Q: What does PBEsol+DMFT give for the (110) surface of NbFe2In (Fm-3m) (8.6 Å film)?
A: The largest lasting moment of a d shell in the paramagnet is 1.454 μB, the largest instantaneous moment of a d shell is 2.200 μB and the mass enhancement of the quasiparticles is 2.669.

Q: What does PBEsol+DMFT give for cubic Ni$_3$Sb (Pm$\bar{3}$m)?
A: The largest lasting moment of a d shell in the paramagnet is 0.090 μB, the largest instantaneous moment of a d shell is 0.981 μB and the mass enhancement of the quasiparticles is 1.481.

Q: What does PBEsol+DMFT give for the orthorhombic NiPS(010) surface (Pca2$_1$) (11.0 Å thick)?
A: The largest lasting moment of a d shell in the paramagnet is 0.118 μB, the largest instantaneous moment of a d shell is 1.068 μB and the mass enhancement of the quasiparticles is 1.217.

Task: estimate the PBEsol+DMFT result for Pd2Sn3 (P63/mmc).
Answer: largest lasting moment of a d shell in the paramagnet 0.018 μB, largest instantaneous moment of a d shell 0.708 μB and mass enhancement of the quasiparticles 1.008

Q: What does PBEsol+DMFT give for a (100) film of ZrTiAg (about 9 Å thick, with Li for the outermost Ag)?
A: The largest lasting moment of a d shell in the paramagnet is 1.000 μB, the largest instantaneous moment of a d shell is 1.882 μB and the mass enhancement of the quasiparticles is 1.464.

Task: estimate the PBEsol+DMFT result for a Zr-on-Sc substitution in tetragonal Al$_8$NiSc$_2$ (P4/mmm) (1 out of 8).
Answer: largest lasting moment of a d shell in the paramagnet 0.023 μB and largest instantaneous moment of a d shell 0.946 μB

Task: estimate the PBEsol+DMFT result for a Pb-on-Li substitution in orthorhombic MnLiO$_2$ (Fddd) (1 out of 8).
Answer: largest lasting moment of a d shell in the paramagnet 4.824 μB and largest instantaneous moment of a d shell 4.842 μB

Task: estimate the PBEsol+DMFT result for the hexagonal Ga$_3$RhIr$_2$Zr$_3$(10$\bar{1}$0) surface (P$\bar{6}$2m) (6.2 Å thick).
Answer: largest lasting moment of a d shell in the paramagnet 0.053 μB, largest instantaneous moment of a d shell 1.196 μB and mass enhancement of the quasiparticles 1.008

Task: estimate the PBEsol+DMFT result for the rhombohedral Rh$_4$FeSi$_2$(10$\bar{1}$1) surface (R$\bar{3}$m) (3.5 Å thick).
Answer: largest lasting moment of a d shell in the paramagnet 2.901 μB and largest instantaneous moment of a d shell 3.039 μB

Q: What does PBEsol+DMFT give for Ir substituting for Co (site 3 of 3) in Fe6Co5Pd (P-3m1) (1 in 15)?
A: The largest lasting moment of a d shell in the paramagnet is 2.510 μB and the largest instantaneous moment of a d shell is 2.738 μB.

Task: estimate the PBEsol+DMFT result for the (110) surface of rutile MoO2 (P42/mnm) (3.5 Å film).
Answer: largest lasting moment of a d shell in the paramagnet 1.747 μB and largest instantaneous moment of a d shell 2.344 μB

Task: estimate the PBEsol+DMFT result for trigonal Mn$_2$SrF$_6$ (P$\bar{3}$1m).
Answer: largest lasting moment of a d shell in the paramagnet 4.919 μB and largest instantaneous moment of a d shell 4.927 μB

Task: estimate the PBEsol+DMFT result for tetragonal Al$_2$RhTa (P4/mmm).
Answer: largest lasting moment of a d shell in the paramagnet 0.044 μB, largest instantaneous moment of a d shell 1.108 μB and mass enhancement of the quasiparticles 1.028

Q: What does PBEsol+DMFT give for Cl substituting for Te in kotulskite (PdTe) (P63/mmc) (1 in 16)?
A: The largest lasting moment of a d shell in the paramagnet is 0.037 μB and the largest instantaneous moment of a d shell is 0.761 μB.

Q: What does PBEsol+DMFT give for trigonal Zn$_6$RuCa$_2$ (P$\bar{3}$m1)?
A: The largest lasting moment of a d shell in the paramagnet is 0.083 μB, the largest instantaneous moment of a d shell is 1.309 μB and the mass enhancement of the quasiparticles is 1.060.

Task: estimate the PBEsol+DMFT result for a neutral Ti-on-Mn antisite in orthorhombic TiMnAgS$_4$ (Imma) (28-atom host supercell).
Answer: largest lasting moment of a d shell in the paramagnet 3.893 μB and largest instantaneous moment of a d shell 4.022 μB

Q: What does PBEsol+DMFT give for a Br-on-S substitution in O3-TiLiS$_2$ (doped with 12.5% bromine)?
A: The largest lasting moment of a d shell in the paramagnet is 0.547 μB and the largest instantaneous moment of a d shell is 1.594 μB.

Q: What does PBEsol+DMFT give for a neutral S vacancy defect in tetragonal Fe$_2$Ba$_2$OS$_2$F$_2$ (I4/mmm) (36-atom host supercell)?
A: The largest lasting moment of a d shell in the paramagnet is 3.816 μB and the largest instantaneous moment of a d shell is 3.844 μB.

Task: estimate the PBEsol+DMFT result for the trigonal RhBaTeO$_6$(11$\bar{2}$0) surface (P312) (5.2 Å thick).
Answer: largest lasting moment of a d shell in the paramagnet 0.626 μB and largest instantaneous moment of a d shell 1.361 μB

Task: estimate the PBEsol+DMFT result for tetragonal IrNbSr (P4/nmm).
Answer: largest lasting moment of a d shell in the paramagnet 0.134 μB, largest instantaneous moment of a d shell 1.753 μB and mass enhancement of the quasiparticles 1.063

Q: What does PBEsol+DMFT give for tetragonal PtRhScY (P4mm)?
A: The largest lasting moment of a d shell in the paramagnet is 0.092 μB, the largest instantaneous moment of a d shell is 1.191 μB and the mass enhancement of the quasiparticles is 1.040.

Q: What does PBEsol+DMFT give for the tetragonal Mn$_3$Sr$_2$As$_2$O$_2$(100) surface (I4/mmm) (3.9 Å thick)?
A: The largest lasting moment of a d shell in the paramagnet is 4.526 μB and the largest instantaneous moment of a d shell is 4.574 μB.

Q: What does PBEsol+DMFT give for CuNb2Sb3 (P-4m2)?
A: The largest lasting moment of a d shell in the paramagnet is 0.171 μB, the largest instantaneous moment of a d shell is 1.766 μB and the mass enhancement of the quasiparticles is 1.129.

Task: estimate the PBEsol+DMFT result for trigonal MoNa$_3$Cl$_6$ (P$\bar{3}$1c).
Answer: largest lasting moment of a d shell in the paramagnet 2.845 μB and largest instantaneous moment of a d shell 3.024 μB

Task: estimate the PBEsol+DMFT result for a neutral P vacancy defect (site 1 of 3) in hexagonal Co$_{12}$Hf$_2$P$_7$ (P$\bar{6}$) (42-atom host supercell).
Answer: largest lasting moment of a d shell in the paramagnet 0.539 μB and largest instantaneous moment of a d shell 1.490 μB

Q: What does PBEsol+DMFT give for a film, in (010) orientation, of Co$_2$IrW (~9 Å thick ({10-10} of the parent hexagonal lattice))?
A: The largest lasting moment of a d shell in the paramagnet is 0.319 μB, the largest instantaneous moment of a d shell is 1.496 μB and the mass enhancement of the quasiparticles is 1.324.

Task: estimate the PBEsol+DMFT result for tetragonal PtCo$_2$Rh (I$\bar{4}$m2).
Answer: largest lasting moment of a d shell in the paramagnet 1.123 μB, largest instantaneous moment of a d shell 1.763 μB and mass enhancement of the quasiparticles 2.506

Q: What does PBEsol+DMFT give for monoclinic NbAlO$_4$ (C2/m)?
A: The largest lasting moment of a d shell in the paramagnet is 0.042 μB and the largest instantaneous moment of a d shell is 1.371 μB.

Task: estimate the PBEsol+DMFT result for tetragonal Ir$_4$Fe$_3$Cr (I4/mmm).
Answer: largest lasting moment of a d shell in the paramagnet 1.229 μB, largest instantaneous moment of a d shell 2.173 μB and mass enhancement of the quasiparticles 1.951

Q: What does PBEsol+DMFT give for a Sn-on-Cr substitution (site 1 of 2) in rhombohedral Cr$_2$MnGeTe$_6$ (R3) (1 out of 6)?
A: The largest lasting moment of a d shell in the paramagnet is 3.330 μB and the largest instantaneous moment of a d shell is 3.563 μB.

Q: What does PBEsol+DMFT give for an ultrathin sheet of hexagonal NbTe$_2$ (P$\bar{6}$m2) (layer count 2)?
A: The largest lasting moment of a d shell in the paramagnet is 0.312 μB, the largest instantaneous moment of a d shell is 1.762 μB and the mass enhancement of the quasiparticles is 1.213.

Task: estimate the PBEsol+DMFT result for tetragonal PdRuZr$_2$ (P4/mmm).
Answer: largest lasting moment of a d shell in the paramagnet 0.026 μB and largest instantaneous moment of a d shell 1.479 μB